crystal	symmetry	system	theory	vacuum work function [eV]
In$_{2}$AuCoSb$_{2}$	-	slab model of the (11$\bar{2}$0) surface, thickness t ≈ 9 Å (ordered-cell indices), Sn substitution at the outermost In sites	GGA-PBEsol	4.59
RhSn$_{2}$	I4/mcm, #140	(101) facet, 4.2 Å thick film	HSE06	4.68
B1 plutonium monoantimonide	-	(110) facet, 10.9 Å thick film	BLYP	3.35
Hf2O	Pnnm	(010) surface, 8.5 Å film	vdW-DF-cx	3.51
Sc$_{3}$Ru$_{3}$Ge$_{2}$Si	P$\bar{6}$2m, #189	(10$\bar{1}$0) facet, 17.9 Å thick film	r²SCAN	4.03
YNi4GaAl2	R-3m	(11-20) surface, 4.0 Å film	LDA	4.43
Au$_{4}$In	I4/m, #87	(100) facet, 6.6 Å thick film	TM	4.63
La5FeAg2	Pbam	(100) surface, 9.1 Å film	HISS	2.78
BaNiGe$_{2}$	R$\bar{3}$m, #166	(11$\bar{2}$0) facet, 8.1 Å thick film	HSE06	3.14
tolbachite (copper(II) chloride)	-	nanosheet, 5 ML	rev-vdW-DF2	6.73
W$_{5}$As$_{4}$	I4/m, #87	(110) facet, 20.3 Å thick film	rev-vdW-DF2	4.26
ScGeTe	-	slab model of the (100) surface, thickness t ≈ 10 Å (ordered-cell indices), S substitution at the outermost Te sites	GGA-PBEsol	4.23
Sc4ZrZn	P4/mmm	(110) surface, 6.8 Å film	r2SCAN+D3(BJ)-ATM	3.25
BaIrPdIn$_{2}$	P4/nmm, #129	(100) facet, 7.0 Å thick film	r²SCAN	3.62
La$_{6}$C$_{2}$N	C2/m, #12	(010) facet, 3.6 Å thick film	MVS	2.40
Ta8Ir	I4/mmm	(110) surface, 20.5 Å film	GGA-PBEsol	4.86
CaCu$_{2}$P$_{2}$	P4/nmm, #129	(100) facet, 6.0 Å thick film	r²SCAN	4.36
TiNiCu$_{2}$	P4/nmm, #129	(101) facet, 8.8 Å thick film	HSE06	4.49
ZrTa$_{2}$Al$_{4}$	I4/mmm, #139	(101) facet, 4.2 Å thick film	LDA	4.65
Mg$_{6}$Ir$_{2}$Ag	P$\bar{3}$m1, #164	(0001) facet, 8.5 Å thick film	optB86b-vdW	3.41
YCuSi	P$\bar{6}$m2, #187	(11$\bar{2}$0) facet, 16.3 Å thick film	TM	3.96
Nb$_{2}$MoGa$_{2}$	P4/mbm, #127	(100) facet, 13.5 Å thick film	r²SCAN	4.29
Ti$_{5}$CN$_{4}$	I4/mmm, #139	(110) facet, 8.4 Å thick film	GGA-PBEsol	3.10
SrAgZnSi$_{2}$	I$\bar{4}$m2, #119	(100) facet, 8.5 Å thick film	r2SCAN+D3(BJ)	3.63
Ra2AuO3	-	(001) film, about 13 Å thick (on the ordered crystal's own axes), with Ca for the outermost Ra	TM	2.81
Ba$_{2}$Ca$_{2}$SbBiS	I4mm, #107	(100) facet, 7.8 Å thick film	GGA-PBEsol	2.86
YInSn	P3m1, #156	(11$\bar{2}$0) facet, 9.1 Å thick film	r²SCAN	3.80
Hf$_{3}$SiN	Cmcm, #63	(110) facet, 6.4 Å thick film	r²SCAN	3.55
HfTi$_{3}$C$_{2}$N$_{2}$	R3m, #160	(11$\bar{2}$0) facet, 4.6 Å thick film	r²SCAN	3.50
ZrNbAlC	P-6m2	(11-20) surface, 7.9 Å film	r2SCAN+rVV10	3.28
Hf$_{6}$Sb$_{2}$As	-	slab model of the (10$\bar{1}$0) surface, thickness t ≈ 13 Å (ordered-cell indices), Nb substitution at the outermost Hf sites	r²SCAN	4.08
Mg3RhCu2	-	(110) film, about 9 Å thick, with In for the outermost Mg	r²SCAN	4.47